Simulation summary

According to r²SCAN, BaHOBr [P63mc] has a c33 of 57.50 GPa, a c44 of 5.58 GPa, a ν (Hill average) of 0.350, a longitudinal acoustic velocity (polycrystalline average) of 3.291 km s⁻¹, a polycrystalline shear wave velocity of 1.580 km s⁻¹ and a Debye temperature Θ_D from the average sound velocity of 184.1 K.
According to HSE, La3AsS3 [P21/m] (+1.6% uniaxial strain along [001]) has a unit-cell parameter a of 8.123 Å, a b lattice parameter of 4.319 Å, a cell length c of 11.86 Å, a density ρ of 4.779 g/cm3, a mean nearest-neighbor separation of 2.859 Å and a shortest bond length from La to its first coordination sphere of 2.754 Å.
According to GGA-PBEsol, MgZn4STe4 [I-4m2] (remark: without LO-TO splitting) has a highest phonon wavenumber at q = 0 (without LO–TO splitting) of 308 cm⁻¹.
According to r²SCAN, VFeCoGa [P4222] (remark: doubtful: the cells may be in different spin or electronic states, so their differences needn't come from the stated change) has a density of electronic states g(E) within roughly 0.4 eV on either side of the Fermi level of 0.727 states/eV per atom, a spin polarization near E_F of -7.24 %, a maximum site-projected spin moment of 2.121 Bohr magnetons and a ΔE vs. F-43m order of -8.682 meV atom⁻¹.
According to r²SCAN, copper chromium disulfide [P63/mmc] has a m_e* of 0.48 m_e.
At the HSE level, Ti6RhPd [Pm-3] (in the V6RhPd lattice) shows a longitudinal acoustic velocity (polycrystalline average) of 6.617 km s⁻¹, a polycrystalline shear wave velocity of 2.093 km s⁻¹ and a Debye temperature Θ_D from the average sound velocity of 299.5 K.
According to r²SCAN+D3(BJ), C6H9N3S2 [P21] ((001) in-plane biaxial strain of -1.2%) has a strain energy of 0.212 meV atom⁻¹ and a mean biaxial stress (tension positive) of -0.227 GPa.
At the GGA-PBEsol level, distorted-rutile niobium dioxide [I41/a] (under +2.4% shear between [001] and [110]) shows a lowest optical phonon frequency at Γ (imaginary shown as negative) of 65.05 cm⁻¹.
At the HSE level, carbon disulfide [P42/mnm] (at 2 GPa) shows a calculated direct gap E_g,dir of 3.335 eV.
At the PET-MAD-S 1.6 (machine-learned potential) level, FrKLaAgCl6 [F-43m] shows an atomic volume of 32.5 Å³/atom.
At the TASK level, C13H10P4O5 [C2] (remark: doubtful) shows a hole effective mass (harmonic mean over directions) of 3.257 m_e.
At the HSE level, CuAg [Pmma] (remark: doubtful) shows a Fermi velocity averaged over the Fermi surface of 12.85 10⁵ m/s.
According to rMS-RPBEl, UPt2Al3 [P6/mmm] (remark: not the ground state) has a formation energy from the elements of -0.72 eV/atom.
At the AM05 level, CaRhF6 [R-3m] (remark: doubtful: it includes the strain energy of another functional's geometry) shows a formation energy from the elements of -2.36 eV/atom.
At the GGA-PBEsol level, Ca5Pt2Sn [I4/mcm] shows an atomic volume of 26.8 Å³/atom.
According to MACE-MPA-0 (machine-learned potential), TlLaIn2Cl6 [R3] has a lowest optical phonon frequency at Γ (imaginary shown as negative) of 18.41 cm⁻¹.
At the r²SCAN+D3(BJ) level, Pt5SSe8Te [P3m1] (+2% biaxial strain in the (0001) plane, other dimensions held) shows a mean nearest-neighbor separation of 2.538 Å, a shortest bond length from Te to its first coordination sphere of 2.631 Å and a longest Te–X distance (X = first-shell neighbor) of 2.631 Å.
According to HSE, SnPt3S8 [C2/m] has a calculated bandgap of 1.48 eV.
According to HSE, Sc5P4S [I4/mmm] (at 6 GPa) has an atomic volume of 17.5 Å³/atom.
At the GGA-PBEsol level, Cd2HgZn2Te5 [I-4m2] (in the Mg2HgZn2Te5 lattice) shows a modulus of rigidity (Hill average) of 16.94 GPa, a VRH Young's modulus of 45.38 GPa, a c11 of 74.03 GPa, a c12 of 26.43 GPa and a c13 of 40.03 GPa.
According to PET-OMat-S (machine-learned potential), K2CdGeSe3S [Cmc21] has an atomic volume of 28.3 Å³/atom.
According to N12, C18H12CuS12 [P-1] has a density of electronic states g(E) within roughly 0.4 eV on either side of the Fermi level of 0.144 states/eV per atom.
According to r²SCAN, V11Co [Immm] (under uniaxial strain of -2.4% in the [001] direction) has a longest V–X distance (X = first-shell neighbor) of 2.633 Å and an average Poisson strain of 1.000 %.
At the HSE level, bismuth-IV (under uniaxial strain of -3% in the [010] direction) shows a calculated bandgap of 0.00 eV. Experimentally, Bi (phase not stated) has a band gap of 0.8 eV (monolayer, planar honeycomb bonded to SiC(0001), topologically nontrivial gap).